formula	space group	system	functional	remark	result
Yb3Ge5 on GaAs(001)	-	-	r²SCAN	-	specific interface energy γ<sub>i</sub> -0.02 J m-2
La6RhBr10	P-1	-	r2SCAN+rVV10	-	hole effective mass m<sub>h</sub>* at 12° to the [01−1] axis 1.1 m0; hole effective mass m<sub>h</sub>* at 16° to the [1−1−1] axis 2.1 m0; hole effective mass m<sub>h</sub>* at 18° to the [111] axis 3.3 m0
CuFe<sub>2</sub>Sc<sub>6</sub>	Immm, no. 71	-	r2SCAN+SOC	-	magneto-crystalline anisotropy energy density K<sub>MCA</sub> 0.015 MJ/m³; magnetic anisotropy ΔE 0.0086 meV per magnetic atom
SnSrO<sub>3</sub>	Imma, no. 74	Sb at the Sn position (Sb<sub>Sn</sub>), at the chemical potential limit most favorable to the defect	r2SCAN with HSE06 band edges	further charges may be stable; The perfect crystal gains by a distortion that a defect or a carrier set off in another calculation, so it is probably unstable at 0 K, and these numbers are for the undistorted form	energy of formation for net charge 0 with the electron chemical potential at the VBM 0.62 eV
wurtzite GeSi	P6<sub>3</sub>mc, no. 186	-	r²SCAN	signs depend on the cell's orientation	ionic part of the EO coefficient r<sub>33</sub> -0.07 pm/V; ionic part of the EO coefficient r<sub>13</sub> 0.01 pm/V; ionic part of the EO coefficient r<sub>51</sub> 0.02 pm/V
tetragonal TaO<sub>2</sub>(100) deposited on rhombohedral Al<sub>6</sub>Ge<sub>5</sub>(10-11)	-	-	r2SCAN+rVV10	this method failed a lab check: work of separation	work of separation 1.58 J m-2
Al<sub>2</sub>RuFe	I4/mmm, no. 139	-	r²SCAN	-	(ρλ)_max (worst transport axis) 35.0 ×10⁻¹⁶ Ω m²
NiCoP<sub>2</sub>	Pmc2<sub>1</sub>, no. 26	-	r2SCAN+SOC	-	magneto-crystalline anisotropy energy density K<sub>MCA</sub> 0.014 MJ/m³; magnetic anisotropy ΔE 0.0041 meV per magnetic atom
MnRh4Sn2	R-3m	-	r2SCAN+SOC	-	magneto-crystalline anisotropy energy density K<sub>MCA</sub> 0.26 MJ/m³; magnetic anisotropy ΔE 0.19 meV per magnetic atom
Ag<sub>6</sub>SbAsS<sub>6</sub>	R3, no. 146	-	r²SCAN	-	one-dimensional r.m.s. amplitude of vibration of silver atoms at 0 K 0.064 Å; one-dimensional r.m.s. amplitude of vibration of antimony atoms at 0 K 0.044 Å; one-dimensional r.m.s. amplitude of vibration of arsenic atoms at 0 K 0.048 Å; one-dimensional r.m.s. amplitude of vibration of sulfur atoms at 0 K 0.058 Å
HfZrIr	Pnma	193Ir Mössbauer spectrum	r²SCAN	-	electric quadrupole splitting at the iridium nucleus 2.83 mm/s; V<sub>zz</sub>(Ir) 18.3 ×10²¹ V/m²; Ir-site field-gradient asymmetry parameter 0.05
Ga<sub>2</sub>Co<sub>7</sub>Y<sub>3</sub>	R-3m, no. 166	-	r2SCAN+SOC	-	magneto-crystalline anisotropy energy density K<sub>MCA</sub> -0.29 MJ/m³; magnetic anisotropy ΔE -0.046 meV per magnetic atom
Sb3SeS3	P-1	electrons	r2SCAN+SOC	The undoped crystal's own electrons and holes change the coefficient by 10 μV/K or more up to 10²¹ per cm³ at 300 K, up to 10²¹ at 600 K and up to 10²¹ at 900 K, and the second set's often at heavier doping and lower temperature too. Those values, of which some even have their sign reversed, hang on the overlap, and on giving electrons and holes the same relaxation time. r2SCAN can close a real gap. HSE06 gives these bands no gap	Seebeck coefficient at 300 K and a carrier concentration of 1e+20 cm⁻³ -1 uV/K
B<sub>33</sub>Fe<sub>67</sub> amorphous alloy	-	-	r²SCAN	a learned potential made the glass	Young's modulus (Y) 202.882 GPa
Ba<sub>3</sub>RhC<sub>3</sub>N<sub>3</sub>	P6<sub>3</sub>/m, no. 176	for T = 300 K	r²SCAN	-	lattice thermal conductivity κ<sub>L</sub> of an individual 100 nm crystallite along the a axis 1.1 W m-1 K-1; κ<sub>L</sub> along b in a single 100 nm grain 1.1 W m-1 K-1; lattice thermal conductivity along the c axis within a single 100 nm grain 2.5 W m-1 K-1
TaCoIr	C2/m	-	r²SCAN	-	Ta-site field-gradient asymmetry parameter 0.10; V<sub>zz</sub>(Ir) -7.82 ×10²¹ V/m²; Ir-site field-gradient asymmetry parameter 0.48
Na2AcOsO6	P21/c	-	r²SCAN	-	V<sub>zz</sub>(Os) 10.8 ×10²¹ V/m²; Os-site field-gradient asymmetry parameter 0.67; magnitude of the Os quadrupole coupling constant 225 MHz; highest Os NQR frequency 121 MHz
hexagonal Laves phase Co<sub>2</sub>Mg	-	-	PBEsol	-	resistivity ρ at 300 K 16.0 μΩ-cm
ZnV0.25Al1.75O4	I41/amd	random alloy	r2SCAN+U	-	mixing enthalpy 6.9 meV/atom; mixing enthalpy interaction parameter 0.221 eV per shared site; net magnetic spin moment μ<sub>spin</sub> 0.00 μB/atom; crystal density 4.69 g cm⁻³; V/V<sub>Vegard</sub> − 1 0.1 %
PdCoMg<sub>4</sub>La<sub>2</sub>	Amm2, no. 38	-	r²SCAN	-	spin stiffness D 709 meV Å²; exchange stiffness constant 1.9 pJ/m
AgCd2InSe4	I-42m	-	GW (G0W0 from r2SCAN)	-	calculated lowest direct bandgap 1.42 eV; calculated SOC-corrected band gap 1.36 eV; calculated minimum direct band gap with spin-orbit coupling 1.36 eV
Sr(ClO<sub>4</sub>)<sub>2</sub>·4H<sub>2</sub>O	P-1, no. 2	holes	HSE06+SOC	The holes are so heavy that they may hop rather than move in bands, which the calculation assumes	highest power factor normalised by the relaxation time at 300 K 4.3 ×10¹⁰ W/(m K² s); highest power factor normalised by the relaxation time at 600 K 4.3 ×10¹⁰ W/(m K² s); highest power factor normalised by the relaxation time at 900 K 4.1 ×10¹⁰ W/(m K² s)
calciotantite (Ta<sub>4</sub>CaO<sub>11</sub>)	-	-	r²SCAN	-	Frohlich coupling strength for holes 4.07; binding energy E<sub>pol</sub> of a hole polaron 347 meV
P63/mmc Ho(10-10) on P43212 SiO2(101)	-	-	r2SCAN+rVV10	this method failed a lab check: work of separation	work of separation 2.57 J m-2